Formula	Case	Method	Remark	¹⁹⁵Pt dipolar hyperfine constant A_dip (A_∥ = A_iso + 2A_dip) [MHz]
Si (silicon)	platinum on a lattice site next to the oxygen interstitial, charge -1, spin 1/2, about Cs symmetry, nucleus: Pt with 4 Si at 2.29 to 2.34 Å, part of the defect and with the most spin	DD-PBE0 on HSE06 geometries	transition-metal guests' couplings missed their lab check; sensitive to the k-mesh; rough, as it's sensitive to the k-mesh; the orbital term is left out, and may be large	249